Nb2IrPt5 (space group I4/mmm, no. 139) / DFT-PBEsol / bulk elastic modulus 291 GPa
LaScGa4 (space group P6/mmm, no. 191) / DFT-PBEsol / bulk elastic modulus 81 GPa
Rb2CuBr3Cl (space group Amm2, no. 38) / MACE-MPA-0 (machine-learned potential) (remark: not the ground state) / bulk elastic modulus 9 GPa
In4AlAs2Bi3 (space group Imm2) / PET-OMAD-S (machine-learned potential) / bulk elastic modulus 43 GPa
MgBe2Te3 (space group Cc, no. 9) / DFT-PBEsol / bulk elastic modulus 50 GPa
CdSiTeO6 (space group P312, no. 149) / SevenNet-l3i5 (machine-learned potential) / bulk elastic modulus 119 GPa
In3GaAl2Sb6 (space group Pmm2) / DFT-PBEsol / bulk elastic modulus 48 GPa
ordered Cd0.5Mg0.5S0.25Se0.75 (space group Amm2, no. 38) / PET-MAD-S 1.6 (machine-learned potential) / bulk elastic modulus 50 GPa
Nb3Mo2Pd (space group P4/mmm) / DFT-PBEsol / bulk elastic modulus 218 GPa
ordered Cs0.25K0.25Rb0.5LiTe (space group I4mm, no. 107) / PET-OMAD-S (machine-learned potential) / bulk elastic modulus 18 GPa
Ca3Ag2Zn (space group Cmmm) / DFT-PBEsol / bulk elastic modulus 41 GPa
Hg2PtCu3 (space group P-3m1, no. 164) / PET-OMat-S (machine-learned potential) / bulk elastic modulus 123 GPa
ZrTiV2N2 (space group Pm) / PET-OMat-S (machine-learned potential) / bulk elastic modulus 194 GPa
Ir2CuAl (space group P4mm, no. 99) / DFT-PBEsol / bulk elastic modulus 246 GPa
LaRhP (space group P63/mmc, no. 194) / SevenNet-0 (machine-learned potential) / bulk elastic modulus 121 GPa
ordered Hf0.5Zr0.5IrAs (space group P-4m2, no. 115) / PET-OMat-S (machine-learned potential) / bulk elastic modulus 168 GPa
Ru5Ga (space group Cmmm, no. 65) / DFT-r2SCAN / bulk elastic modulus 270 GPa
Cs2FeF5 (space group P4/mmm, no. 123) / DFT-PBEsol / bulk elastic modulus 24 GPa
La2Au (space group P-3m1, no. 164) / PET-OMat-S (machine-learned potential) / bulk elastic modulus 34 GPa
Co5Li (space group P4/mmm) / DFT-PBEsol / bulk elastic modulus 138 GPa
Sn2ZnN (space group C2/m, no. 12) / DFT-r2SCAN / bulk elastic modulus 71 GPa
MnPt5 (space group P4/mmm) / DFT-PBEsol (remark: not the ground state) / bulk elastic modulus 244 GPa
AgAlSe2O8 (space group C2/m, no. 12) / DFT-PBEsol / bulk elastic modulus 45 GPa
NbNi2Ag (space group P4/mmm, no. 123) / MACE-MPA-0 (machine-learned potential) / bulk elastic modulus 133 GPa
Sr2HfSe4 (space group Pbam, no. 55) / SevenNet-l3i5+D3(BJ) (machine-learned potential) / bulk elastic modulus 51 GPa
LaYPdZn (space group F-43m, no. 216) / DFT-PBEsol / bulk elastic modulus 73 GPa
ZrTaSnTe6 (space group P3m1, no. 156) / rVV10 / bulk elastic modulus 29 GPa
ordered CdS0.8Se0.2 (space group I-4, no. 82) / DFT-PBEsol / bulk elastic modulus 59 GPa
Al7P5Sb2 (space group R3m, no. 160) / PET-MAD-S 1.6 (machine-learned potential) / bulk elastic modulus 69 GPa
Ir7Rh (space group Fm-3m, no. 225) / DFT-PBEsol / bulk elastic modulus 377 GPa
Y6Al2CrN3 (space group C2/m, no. 12) / DFT-PBEsol (remark: not the ground state) / bulk elastic modulus 82 GPa
Ba2AgAuAs2 (space group P-6m2) / DFT-PBEsol / bulk elastic modulus 56 GPa